orthorhombic HfCu6Ga2Al2Ge2 [#71] | PBEsol | enthalpy of formation -0.20 eV per atom
orthorhombic LaOsO3 [#62], (201)-oriented surface | r2SCAN | surface energy per unit area 1.15 J m-2
trigonal BaMnO2 [#152], (02-21)-oriented surface | r2SCAN | surface energy per unit area 0.92 J m-2
tetragonal CuNiW4O11Te2 [#119] | r2SCAN | shear elastic modulus 68 GPa | Young's modulus 175 GPa
trigonal Sc7In2B10Sb [#156] | r2SCAN | magnetic moment 0.00 μB/atom
ZnS [P63mc] | HSE06 | calculated E_gap 3.38 eV; vs measured: ZnS (zinc blende, F-43m): band gap 3.68 eV (direct, bulk)
rhombohedral BaAcS2 [#166], (10-17)-oriented surface | r2SCAN | electron work function 2.27 eV
orthorhombic ordered Hg0.25Cd0.75Te [#38] | r2SCAN+rVV10 | magnetic moment 0.00 μB/atom
monoclinic CsGaTe2 [#15], H(i) defect | the study of a defect (r2SCAN, against HSE06's band edges) | defect formation energy for a midgap Fermi level, minimized over the allowed atomic chemical potentials 1.82 eV
monoclinic PtSi15O32 [#12] | r2SCAN0 | calculated E_gap 6.31 eV
Ba2AgAsSe [P63/mmc], (10-14) surface | r2SCAN+rVV10 | IP 3.20 eV
tetragonal MgIn8 [#139] | r2SCAN+rVV10 | bulk elastic modulus 47 GPa
cubic Ca3AgO [#221] | r2SCAN | bulk elastic modulus 53 GPa
triclinic As15Te2S16Br15 [#1], nonmagnetic calculation | HSE06+D3 | calculated E_gap 1.16 eV
AgBiF4 [I41/amd], (112) surface | r2SCAN | surface energy per unit area 0.33 J m-2
triclinic Mg5Nb4O15 [#1] | r2SCAN | enthalpy of formation -2.95 eV per atom